- Pt₃P₂ (#56), (121) surface plane: r²SCAN specific surface energy 1.18 J m⁻²